F-43m ZnTe host with indium incorporated at 1.56% of the zinc lattice positions (2.8×10²⁰ cm⁻³), ordered neutral dopants, r2SCAN+rVV10 lattice parameters of the pristine host, spin-orbit coupling neglected | TASK on r²SCAN geometries (remark: not checked against measurements) | calculated mean energy of the minority-spin In s level in the gap (above the valence band edge): 2.62 eV | calculated bottom of the minority-spin In s level in the gap (above the valence band edge): 2.39 eV | calculated top of the minority-spin In s level in the gap (above the valence band edge): 2.67 eV | filling of the minority-spin In s level in the gap: 0.0 % | share on In of the minority-spin In s level in the gap: 35 %